First-principles data

Q: What does PET-MAD-S 1.6+D3(BJ) (machine-learned potential) give for Zn<sub>6</sub>Se<sub>5</sub>O (P31m, No. 157)?
A: The shear modulus (Hill average) is 30.47 GPa, the Young's modulus (Hill average) is 80.29 GPa, the highest zone-centre vibration of the computed cell is 439.9 cm⁻¹, the energy of mixing from ZnO and ZnSe in the P63mc structure is 54.17 meV/atom, the Poisson's ratio (Hill average) is 0.318 and the longitudinal speed of sound in a polycrystal is 4.545 km/s.

Task: estimate the r2SCAN result for WFe<sub>2</sub>Ni (P4/mmm, No. 123).
Answer: density of states within about 0.2 eV of the Fermi level 0.516 states/eV per atom, mean Fermi velocity 3.676 10⁵ m/s, spin polarisation near the Fermi level -40.69 % and largest spin moment on one atom 1.726 μB

Task: estimate the PBEsol result for famatinite-type Cu<sub>3</sub>AsSe<sub>4</sub> (+0.8% [001] uniaxial strain).
Answer: density of states within about 0.2 eV of the Fermi level 0.337 states/eV per atom, energy relative to the unstrained cell 0.172 meV/atom and uniaxial stress, positive in tension 0.342 GPa

Task: estimate the r2SCAN result for Ti<sub>2</sub>WAl (P4/mmm, No. 123) (remark: without LO-TO splitting).
Answer: top optical phonon 318 cm⁻¹

Q: What does vdW-DF3-opt1 give for V2TiSiC4 (P3m1)?
A: The density of states within about 0.2 eV of the Fermi level is 0.526 states/eV per atom.

Q: What does HISS give for GaMg<sub>2</sub>Ge (R3m, No. 160)?
A: The theoretical band gap is 0.0 eV.

Task: estimate the r2SCAN result for Sc<sub>5</sub>GaN<sub>6</sub> (Cm, No. 8).
Answer: mean electronic relative permittivity 6.062 and long-wavelength refractive index (mean over directions) 2.462

Task: estimate the rVV10 result for CoPO<sub>4</sub> (C2/m, No. 12).
Answer: volume 10 Å³ per atom